Computed values

Q: What does DFT-PBEsol give for Y3In4AlN8 (space group C222) (+1.5% uniaxial strain along [100])?
A: The volume is 12.9 Å³ per atom.

Q: What does DFT-PBE give for Cu2AsCl (space group No. 156) ((0001) in-plane biaxial strain of -1%)?
A: The theoretical band gap is 0.00 eV.

Task: estimate the DFT-PBEsol result for PbSi5C3Ge3 (space group No. 6).
Answer: formation energy 0.29 eV per atom

Q: What does DFT-r2SCAN give for Na2YS2F (space group No. 65)?
A: The theoretical band gap is 1.91 eV.

Q: What does rev-vdW-DF2 give for WReS2Se2 (space group No. 156)?
A: The density of states within about 0.2 eV of the Fermi level is 0.498 states/eV per atom.

Q: What does vdW-DF-cx give for a nanosheet of SnPt2S2Te3Se (+1.2% uniaxial strain along the shortest lattice vector) (remark: doubtful)?
A: The electron affinity is 4.24 eV.

Task: estimate the DFT-PBEsol result for a nanosheet of Sb2SeTe2.
Answer: lattice constant a 4.155 Å, mean distance to the nearest neighbour 2.936 Å, height between the outermost atoms 7.226 Å, shortest distance from Se to its first shell of neighbours 2.804 Å and longest distance from Se to its first shell of neighbours 2.804 Å

Q: What does r2SCAN+rVV10 give for Cd5SnS5Se (space group P3m1) (at 0.5 GPa) (remark: doubtful)?
A: The hole mass (harmonic mean over directions) is 0.447 m_e.

Task: estimate the MACE-MPA-0 (machine-learned potential) result for ScPb2TaO6 (space group No. 38) (under uniaxial strain of +0.5% in the [001] direction).
Answer: lowest optical phonon at the zone centre (negative if imaginary) 40.01 cm⁻¹

Q: What does DFT-r2SCAN give for Ga2NP (space group No. 156) (using the Al2NP cell parameters)?
A: The density of states within about 0.2 eV of the Fermi level is 0.053 states/eV per atom.

Q: What does SCAN give for FeCoF4 (space group No. 65) (uniaxial [010] strain of -2.4%, laterally clamped)?
A: The largest spin moment on one atom is 3.689 μB.

Q: What does HSE06@PBE give for SnSi5C6 (space group No. 8)?
A: The theoretical band gap is 2.84 eV.

Q: What does SevenNet-l3i5 (machine-learned potential) give for LaYScAlO6 (space group I-4) (remark: without LO-TO splitting)?
A: The highest zone-center phonon frequency is 731 cm⁻¹.

Q: What does DFT-PBE give for CoAgCu2 (space group P4/mmm) (at 5 GPa)?
A: The volume is 12.8 Å³ per atom.

Task: estimate the r2SCAN+D3(BJ) result for Sn3S2Se4 (space group No. 156).
Answer: lattice constant a 3.771 Å, lattice constant c 18.39 Å, density 5.399 g/cm³, mean distance to the nearest neighbour 2.656 Å, shortest distance from Sn to its first shell of neighbours 2.607 Å and longest distance from Sn to its first shell of neighbours 2.699 Å

Q: What does PBE+D3(BJ) give for Mg3S2Se (space group I-4m2) (remark: doubtful: it includes the strain energy of another functional's geometry)?
A: The formation energy is -1.41 eV per atom.